Formula & Space group & Case & Theory & Remark & Result \\
\hline
CsI3Tl2 & P-3m1 & constrained to the CsK2I3 lattice & HSE06 hybrid DFT & without LO-TO splitting & highest optical phonon frequency at Γ 77 cm-1 \\
ClN3Pb & P21/m & +2.4% uniaxial deformation along [001], cell otherwise fixed & r2SCAN meta-GGA & - & ΔE vs. the undeformed cell 1.730 meV per atom; σ_uniaxial (tensile > 0) 1.296 GPa \\